rhombohedral Ag1 Br4 K3 (R3m) | HSE06 hybrid DFT | calculated direct gap Eg^dir: 4.19 eV
monoclinic O2 Rb1 Sb1 (C2/c) | HSE06 hybrid DFT | calculated direct gap Eg^dir: 3.23 eV
hexagonal I2 Pb1 (P-62m) | HSE06 hybrid DFT | calculated direct gap Eg^dir: 2.61 eV; vs measured: I2 Pb1 (hexagonal, P-3m1): band gap 2.3 eV (300 K, direct)
tetragonal As4 Mn2 Si1 Th1 (I-42m) | HSE06 hybrid DFT | calculated direct gap Eg^dir: 0.68 eV